DFT results

Compound	Space group	Theory	Formation enthalpy [eV per atom]
monoclinic Sm3Pd7Ga4	C2/m	DFT (r2SCAN)	-0.88